First-principles data

Formula & Symmetry & System & Theory & Remark & Mean electron effective mass [m_e] \\
\hline
KIBr2 & P63/mmc, no. 194 & - & WC & - & 0.84 \\
ordered Al0.5Ga0.5SbO4 & Cm, no. 8 & - & r2SCAN meta-GGA & - & 0.31 \\
Mg2Ti2Ir2InAl & P-4m2 & -0.5% biaxial strain in the (001) plane & MVS & doubtful & 0.97 \\
Ba2Li2STeF2 & P4mm & - & r2SCAN meta-GGA & - & 0.57 \\